SiF3-C6H5 cluster (modelling a low-k film, as deposited or after a plasma) undergoing Si-C bond cleavage by HF2⁻ in water, 3 further explicit waters, etchant at 1 mol/L, associative path / LC-ωPBE-D3(BJ)/SMD//B3LYP-D4 (remark: this method missed its lab check) / Gibbs energy barrier at 25 °C (largest rise from the reactants or any minimum reached first) 92.8 kJ/mol / log10 of the Eyring rate per bond in s⁻¹ (25 °C, 1 mol/L of etchant) -3.5
H2O* dissociation to OH* and H* on the Rh(111) surface at a Cp precoverage of 1.9 nm⁻², 1.57 nm² cell / optB88-vdW//rev-vdW-DF2 (remark: the same calculation in rev-vdW-DF2 missed its lab check on clean surfaces' barriers; it binds differently on the clean surface; the clean surface's cell may differ in width) / energy of the transition state less that on the clean surface, both relative to the gas -0.09 eV
amorphous Ga-Zn-O with Ga:Zn = 1:1, O atom (of a hydroxyl; neighbours Zn at 1.96 Å (which has 4 O), Zn at 2.04 Å (4 O), Zn at 2.12 Å (4 O); H at 0.979 Å; 0.98 Å from the defect) at interstitial H (charge +1; as a hydroxyl; nearest metals Zn at 2.4 Å, Zn at 2.4 Å, Zn at 2.6 Å, Ga at 2.7 Å and Zn at 2.7 Å) / r²SCAN with half a core hole (remark: such values missed their lab check; a learned potential made the glass; includes a lasting rearrangement of the glass) / shift of the onset of the O K-edge absorption (relative to the same atom without the defect) 1.87 eV / shift of the centroid of the O K-edge absorption (relative to the same atom without the defect) 1.72 eV
cubic O3Y2, substitutional vanadium impurity at the Y site, on the Y site with 6 O neighbours at a mean 2.28 Å, net spin 0 μB at charge +2 and 1 μB at charge +1 / HSE06 (remark: such values missed their lab check) / emission width at 0 K (electron capture at charge +2) 0.58 eV
GaInO4Zn (P2/m), (Zn_Ga + N_O) complex, with its cations ordered, on the O site with 2 Ga + 2 Zn neighbours at a mean 1.99 Å, net spin 2 μB at charge +2 and 1 μB at charge +1, in a metastable form at charge +1 / r²SCAN (remark: one charge is never the lowest (negative U); this method missed its lab check) / transition level above valence band (+2/+1) 0.93 eV / transition level below conduction band (+2/+1) 0.86 eV
an O vacancy with added H near the interface of SiO2 on Si(001) (model 3), 0.3 Å into the Si from interface 1 / HSE06 (remark: one site in one model) / net spin moment (charge state -1) 0.00 μB / length of the H atom's shortest bond, to Si (charge state -1) 1.488 Å / intrinsic atomic orbital (IAO) charge of the H atom (charge state -1) -0.07 e
Al7BN8 (Cm), Sr on B's site, an ordered alloy, with the pure elements as reservoirs / rev-vdW-DF2 with HSE06 band edges (remark: not converged with the cell's size; not checked against measurements) / formation energy with Fermi level in mid gap 0.69 eV / most stable charge with Fermi level in mid gap -1 e
oxygen interstitial in the subsurface region of Cu(111), the most weakly bound atom of an adsorbed layer of 9.9 O atoms/nm² (5 per cell), with the others left on the surface, most stable site 2.15 to 4.3 Å deep / rev-vdW-DF2 (remark: this method missed its lab check on pure metals; the layer reconstructs the surface, and other reconstructions may be lower; a whole plane shifted sideways, so it may depend on the slab's size; metastable, as a structure with a displaced host atom lies lower; reference state: metastable, as a structure with a displaced host atom lies over 1 eV lower) / energy relative to O on the surface -0.54 eV
amorphous Ga-Zn-O with Ga:Zn = 1:2, O atom (bonded to 4 Zn at 1.92 to 2.04 Å), defect-free, quenched sample 7 / r²SCAN (remark: such values missed their lab check; a learned potential made the glass) / quadrupole coupling C_Q of ¹⁷O 3.18 MHz / field-gradient asymmetry η 0.39
bare α-Al2O3(0001), etch step SF6(g) → 3 F (each on 1 Al) + SF3 (near the surface, with no covalent bond to it), where the SF3 is held as a cation (SF6 breaking its S-F bond), 1.37 nm² cell / r²SCAN+rVV10 (remark: the saddle may be that of another motion) / zero-point correction to the activation barrier (from the adsorbed state) -0.16 eV / zero-point correction to the transition-state energy (relative to the separated reactants) -0.14 eV
amorphous In-Ga-O with In:Ga = 1:5, O atom (bonded to 3 Ga at 1.85 to 2.04 Å), defect-free, quenched sample 5 / r²SCAN (remark: such values missed their lab check; a learned potential made the glass) / quadrupole coupling C_Q of ¹⁷O 5.66 MHz / field-gradient asymmetry η 0.57
AlN(10-10) fully covered with Al–NH2 and N–H groups (one adsorbate per top-layer Al or N), band of the rock of CH3 bonded to N (the 2nd highest in wavenumber of 3 such; 3 modes per cell) at the reacting site after the step N-H* + Hf(NMe2)4 → N-Hf(NMe2)3* + HNMe2, 0.9 nm² cell / rev-vdW-DF2 (remark: not checked against measurements; the product may have lower forms) / infrared intensity (per cell, field normal to the surface) 5.7 km/mol
rhombohedral AlLaO3 (R-3c), Mn_Al center, in its lowest form at each charge / r²SCAN (remark: rough, as the host's stress is far from linear; not checked against measurements) / pressure coefficient of the transition level's height above the valence band (0/-1) 43 meV/GPa / pressure coefficient of the transition level's depth below the conduction band (0/-1) -49 meV/GPa
Re (P63/mmc), In diffusion via vacancies, on Re's site, paired with a vacancy of Re / RPBE on r²SCAN geometries (remark: not checked against measurements) / migration barrier (within the (001) plane) 1.80 eV / upper bound on the migration barrier (in all three dimensions) 1.88 eV / top of the highest hop in which the guest moves (above the lowest guest-vacancy pair) 0.96 eV / solute-vacancy binding energy (positive if they attract) 0.47 eV
monoclinic O2Zr, (Va_O + Al_Zr) complex, charge 0, spin 1/2, on the O site with 3 Zr at a mean 2.09 Å, about C1 symmetry, nucleus: Zr with 6 O at 2.04 to 2.26 Å, with the most spin / DD-PBE0 on HSE06 geometries (remark: hardly checked against measurements for such a metal; much of the isotropic part may be the PAW potential's error; the isotropic part is numerically unsure by about 3 MHz; the orbital term is left out, and may be large; the isotropic part lacks core polarization) / isotropic ⁹¹Zr hyperfine coupling a -94.4 MHz
NH2/NH-terminated β-Si3N4(0001) (6.0 NH2 nm⁻², 6.0 NH nm⁻²), band of the wag of NH2 bonded to Hf and Si (mixed with the twist of NH2 bonded to Hf and Si; the highest in wavenumber of 3 such; one mode per cell) at the reacting site before the step N-H* + N-HfCl3* → (N)2HfCl2* + HCl (earlier: HfCl4 binds at N-H and loses Cl as HCl), 1.5 nm² cell / PBEsol (remark: not checked against measurements) / infrared intensity (per cell, field normal to the surface) 50 km/mol
interstitial oxygen near the interface between amorphous HfO2 and the underlying amorphous InGaZn4O7, 0.5 Å into the amorphous InGaZn4O7 from interface 1, bonded to 1 Ga + 1 In + 2 Zn at charge 0, bonded to 1 Ga + 1 In + 2 Zn at charge -2 / HISS (remark: one site in one model; includes a wider rearrangement of the stack; the defect moves or rebonds away from this site; the same calculation in HSE06 missed its lab check) / effective correlation energy U (charge -1) -0.77 eV
amorphous SiO2 with 4.1 OH per nm², band of the O-H stretch of weakly hydrogen-bonded OH bonded to Si (one mode per cell) at the reacting site before the step O-H* + O-MoCl4* → (O)2MoCl3* + HCl (earlier: MoCl5 binds at O-H and loses Cl as HCl), 1.5 nm² cell / rev-vdW-DF2 (remark: such values missed their lab check in r2SCAN+rVV10; one small patch, and a learned potential made the glass) / harmonic wavenumber 3618 cm-1
B4 OZn, Pb_Zn center, charge +1, spin 1/2, about C3v symmetry, nucleus: O with 4 Zn at 1.98 to 2.02 Å, 3.16 Å from the atom with the most spin / DD-PBE0 on HSE06 geometries / isotropic ¹⁷O hyperfine coupling a -3.21 MHz / axial ¹⁷O hyperfine coupling b (A∥ = a + 2b) -1.80 MHz / quadrupole coupling eQVzz/h of ¹⁷O 0.39 MHz / net spin on the atom (in its Voronoi cell) 0.010 electrons
Y_Hf at the 180° domain wall on (010) in polar orthorhombic HfO2 (space group Pca2_1), with the tetragonal pattern kept and the polar layers in register, at -2% biaxial strain across the polar axis, charge -1, defect at (0, 0, 0) of the non-polar parent's cell, one defect per 52 Å² of wall, wall moving with oxygen staying in its cation tetrahedron / r²SCAN+rVV10 (remark: not checked against measurements; uncorrected for its images' field, which can attract the wall) / highest overall climb for the wall to pass the defect (easier direction) 0.464 eV / highest overall climb for the wall to pass the defect (harder direction) 0.659 eV
atomic C on the TiN(100) surface, 1.4 C atoms/nm², most stable site / RPBE on rescaled rev-vdW-DF2 geometries (remark: the same calculation in rev-vdW-DF2 missed its lab check on pure metals; run without spin, though it may be magnetic) / adsorption energy (C taken from gaseous CH4 minus 2 H2, negative if exothermic) 3.70 eV
the gas-phase dissociation YCl3(SMe2) → YCl2(SMe2) + Cl / CCSD(T)//ωB97X-D3(BJ) (remark: not checked against measurements) / bond dissociation energy at 0 K 5.74 eV
methyl-terminated OSG (SiCOH) with Me/Si = 1.0 (Si22C22O33H66 cell), reaction Si-CH3 + CH3OH → Si-OCH3 + CH4 of one molecule with one Si-CH3 bond, at one 1.85 Å bond picked for a low transition state, with the attacked Si bonded to 2 O and 2 C, and the leaving C to 3 H and 1 Si at angles of 111°, 111° and 112° to the bond / rev-vdW-DF2 on r²SCAN+rVV10 geometries (remark: the same calculation in r2SCAN+rVV10 missed its lab check on reaction energies; the glass is a bond-switching model) / reaction energy (from the free gas and the empty glass, with the by-product removed to the gas, negative if favourable) -1.19 eV
4H-SiC (P63mc), Mg on Si's site next to S on C's site, 4H polytype, charge +1, spin 1/2, on the quasi-cubic site of C and the quasi-cubic site of Si, about C1 symmetry, nucleus: C with 3 Si at 1.81 to 1.84 Å and 1 Mg at 2.03 Å, 3.54 Å from the atom with the most spin / PBEsol on HSE06 geometries / isotropic ¹³C hyperfine coupling a 9.25 MHz / axial ¹³C hyperfine coupling b (A∥ = a + 2b) 14.7 MHz / net spin on the atom (in its Voronoi cell) 0.148 electrons